Calculated properties

Formula, Symmetry, Method, Compression modulus [GPa]
KBaHfWO6, F-43m, DFT-r2SCAN, 190
Ti4Pt2N3, "P-3m1, No. 164", DFT-r2SCAN, 246
ZrSc2Te4, "Cmmm, No. 65", r²SCAN+rVV10, 55
YSrGe, "I4/mmm, No. 139", DFT-r2SCAN, 43
MnLi31O8SeCl15, "P2, No. 3", DFT-r2SCAN, 43
Zn7MgGe4O16, "P2, No. 3", DFT-r2SCAN, 185
ordered Sr0.25Ca0.75O, "Pm-3m, No. 221", DFT-r2SCAN, 110
Fe6LaCaBa4O16, "Pmmm, No. 47", r²SCAN+U, 139
YCa5Ge3, "Imm2, No. 44", DFT-r2SCAN, 43
Heusler AlHfPd2, -, DFT-r2SCAN, 169
FeMo20Si42, "P2, No. 3", DFT-r2SCAN, 218
Zr5CSb3, "P63/mcm, No. 193", DFT-PBEsol, 128
Au14Ba13As14, "P-3, No. 147", DFT-r2SCAN, 56
La4Ni13Br, R-3m, DFT-r2SCAN, 61
KV15F48, P-1, r²SCAN+U, 28
K2MgSe2, Ibam, r²SCAN+rVV10, 25
Sc2Mn2O7, "Fd-3m, No. 227", DFT-r2SCAN, 230
Ti6Mg22O27, "P2/m, No. 10", DFT-r2SCAN, 174
Hf3CaN4, "P63/mmc, No. 194", DFT-r2SCAN, 224
Ni3Mg2O8, "C2/m, No. 12", r²SCAN+U, 160
CdYAsSe, "P3m1, No. 156", r²SCAN+rVV10, 65
AlIrBa, "P4/nmm, No. 129", r²SCAN+rVV10, 29
KInO2, R-3m, r²SCAN+rVV10, 105
KLaTiOF6, P21, DFT-r2SCAN, 59
Ag2ZnSiS4, I-4, r²SCAN+rVV10, 71
Ti3MgN4, "Pm-3m, No. 221", DFT-r2SCAN, 270
Sc15CmO24, "R-3, No. 148", DFT-r2SCAN, 179
MgZn2BeTe4, I-42m, r²SCAN+rVV10, 50
AlLiC, "F-43m, No. 216", DFT-r2SCAN, 137
AlIr2Ti3O, "Fd-3m, No. 227", DFT-PBEsol, 231
WAl15O24, "R32, No. 155", DFT-r2SCAN, 254
AlZnCuTe3, "Cm, No. 8", r²SCAN+rVV10, 56